W(110) (clean surface), reaction HfCp(NMe2)3 → Hf(C5H5)(NMe2)2* + NMe2* (HfCp(NMe2)3 = (cyclopentadienyl)tris(dimethylamido)hafnium) at a full inhibitor layer of isopropanol (bound by iPrOH → C3H7O* + ½ H2; 4.0 per nm²), less one molecule per cell,, 1.48 nm² supercell by r²SCAN+rVV10 (remark: not checked against measurements; a product has no bond to the surface, and might desorb; the inhibitors move aside, over an unknown barrier) -> reaction energy with the products still adsorbed, referenced to the separated reactants 0.73 eV
Mo(110) (clean surface), reaction Ru(EtCp)2 → C14H17Ru* + H* (by C-H scission; Ru(EtCp)2 = bis(ethylcyclopentadienyl)ruthenium), 1.12 nm² supercell by RPBE//r²SCAN+rVV10 (remark: not checked against measurements) -> energy of the adsorbed products relative to the separated reactants, with surface annealing -1.05 eV
reaction Ru(dmbd)(CO)2* → Ru(CO)2* + dmbd* on Ru(0001), dmbd: 2,3-dimethylbutadiene by RPBE//rev-vdW-DF2 (remark: this method puts whole depositions too far uphill) -> ΔrE for separately adsorbed species 0.40 eV
reaction Zn(Me-amd)* → Zn* + Me-amd* on Ir(111), Me-amd: N,N'-dimethylacetamidinate by r²SCAN+rVV10//rev-vdW-DF2 (remark: this method puts whole depositions too far uphill) -> ΔrE for separately adsorbed species -0.29 eV